Computed values

[DFT-r2SCAN] ScMgRhPb [No. 216]: calculated density = 8.18 g/cc, atomization energy per atom = 3.91 eV atom⁻¹, N(EF) = 0.505 per eV per atom